DFT results

When Ag4Pd4Mg (I4/mmm) is calculated with r2SCAN, the Pd–Ag nearest-neighbor distance is 2.79 angstrom and the Mg–Pd nearest-neighbor distance is 2.80 angstrom.

When GaPt5Mg2 (Pbam) is calculated with r2SCAN, the electronic density of states at the Fermi level N(EF) is 0.38 per eV per atom.